DFT results

[DFT (r2SCAN)] Ca2HfS4 (space group I4/mmm): onset of strong absorption (10 per μm) = 2.377 eV, reflectance at 589 nm = 26.98 %, refractive index at 589 nm = 3.154, extinction coefficient at 589 nm = 0.146, refractive index at 193 nm = 1.921, extinction coefficient at 193 nm = 1.267
[DFT (r2SCAN)] Cs2OsZnC6N6 (space group Fm-3m): onset of strong absorption (10 per μm) = 4.791 eV, reflectance at 589 nm = 9.871 %, refractive index at 589 nm = 1.916, extinction coefficient at 589 nm = 0.000, refractive index at 193 nm = 1.544, extinction coefficient at 193 nm = 0.741
[DFT (PBEsol)] β-BeO: onset of strong absorption (10 per μm) = 7.820 eV, reflectance at 589 nm = 7.507 %, refractive index at 589 nm = 1.755, extinction coefficient at 589 nm = 0.000, refractive index at 193 nm = 1.952, extinction coefficient at 193 nm = 0.000; vs observed: BeO (hexagonal, P63mc): refractive index 1.719 (293 K)